Simulation summary

When the gas-phase protolysis BH(CH3)2 + H2 → BH2CH3 + CH4 is calculated with ωB97X-D3(BJ), the B-H distance (new bond in the first product) is 1.20 Å, the B-H Mayer bond order (new bond in the first product) is 0.98, the Hirshfeld charge on the B in the first product is 0.18 e, the H-C distance (new bond in the second product) is 1.10 Å and the H-C Mayer bond order (new bond in the second product) is 1.00. We ran ωB97X-D3(BJ) on the homogeneous gas reaction in which IrH2F4 and BH3 swap ligands to yield IrH3F3 and BH2F and found that its B-H distance (reacting bond in the second reactant) is 1.20 Å, its B-H Mayer bond order (reacting bond in the second reactant) is 0.98 and its Hirshfeld charge on the B in the second reactant is 0.18 e.